Simulation summary

1. gas-phase dissociative electron attachment e⁻ + HfCl3(OSiMe3) → HfCl2(OSiMe3)⁻ + Cl: ωB97M-V//ωB97X-D3(BJ) (remark: not checked against measurements) thermodynamic threshold (T = 0 K) 4.26 eV
2. the gas-phase dissociative electron attachment e⁻ + CH2Br → CH2 + Br⁻: B2GP-PLYP-D3(BJ)//ωB97X-D3(BJ) (remark: not checked against measurements) thermodynamic threshold (T = 0 K) 0.09 eV